Task: estimate the ωB97M-V without VV10//ωB97X-D3(BJ) result for gaseous AlCl2(NHMe) (name: dichloro(methylamido)aluminium) (remark: not checked against measurements).
Answer: static electronic polarizability (αxx + αyy + αzz)/3 10.7 Å^3

Task: estimate the ωB97M-V without VV10//ωB97X-D3(BJ) result for gaseous CuH(dmap) (name: (1-dimethylamino-2-propoxo)hydridocopper) (remark: not checked against measurements).
Answer: static electronic polarizability (αxx + αyy + αzz)/3 15.6 Å^3

Q: What does ωB97M-V without VV10//ωB97X-D3(BJ) give for gaseous Zr(OEt)2 (name: diethoxozirconium) (remark: not checked against measurements; a ground state's spin is unsure; spin-contaminated)?
A: The static electronic polarizability (αxx + αyy + αzz)/3 is 22.0 Å^3.

Q: What does ωB97M-V without VV10//ωB97X-D3(BJ) give for gaseous NbFCl (name: chlorofluoroniobium) (remark: not checked against measurements)?
A: The static electronic polarizability (αxx + αyy + αzz)/3 is 9.34 Å^3.

Q: What does ωB97M-V without VV10//ωB97X-D3(BJ) give for gaseous Te(iPr)Cl (name: chloro(isopropyl)tellurium) (remark: not checked against measurements)?
A: The static electronic polarizability (αxx + αyy + αzz)/3 is 13.9 Å^3.

Task: estimate the ωB97M-V without VV10//ωB97X-D3(BJ) result for gaseous GaMe2(Me-amd) (name: (N,N'-dimethylacetamidinato)dimethylgallium) (remark: not checked against measurements).
Answer: static electronic polarizability (αxx + αyy + αzz)/3 17.9 Å^3

Task: estimate the ωB97M-V without VV10//ωB97X-D3(BJ) result for gaseous ZnFBr (name: bromofluorozinc) (remark: not checked against measurements).
Answer: static electronic polarizability (αxx + αyy + αzz)/3 6.44 Å^3

Q: What does ωB97M-V without VV10//ωB97X-D3(BJ) give for gaseous WCl3Br2 (name: dibromotrichlorotungsten) (remark: not checked against measurements)?
A: The static electronic polarizability (αxx + αyy + αzz)/3 is 20.5 Å^3.